Calculated properties

thallium gallium telluride, freestanding sheet, uniaxial strain εyy = +1.5%, y in-plane and ⊥ shortest lattice vector
functional: DFT (PBE)
remark: doubtful
ionization potential (IP): 4.7 eV

SnSSe, sheet
functional: DFT (PBE)
remark: doubtful
ionization potential (IP): 6.1 eV

ZrSnS2Se2, freestanding sheet, in-plane strain: +3%, biaxial
functional: DFT (PBE)
ionization potential (IP): 6.1 eV

CdHgCl4, freestanding sheet
functional: DFT (PBE)
ionization potential (IP): 7.7 eV